Computed values

a-InGaZnO4 (cooling rate 3 K/ps), Ga atom (neighbours O at 1.80, 1.81 and 1.86 Å; H at 1.67 Å; nearest metal Zn at 3.05 Å; 1.67 Å from the defect) at an O vacancy holding two H (charge +2; as one H on metal and a hydroxyl; the missing O was bonded to 2 In, 1 Ga and 1 Zn; nearest metals Ga at 1.9 Å, Zn at 2.1 Å, In at 2.3 Å, In at 2.5 Å and Zn at 3.3 Å); HSE06 ΔSCF on r²SCAN geometries (remark: not checked against measurements; a learned potential made the glass; without the cell's charged background, about 0.2 eV higher per unit of positive charge); Ga 2p XPS binding energy shift vs. the mean over Ga atoms in the defect-free film 0.50 eV